SCAN+rVV10 gives Sn2Pb3Si3 (No. 38) a volume of 30.4 Å³ per atom.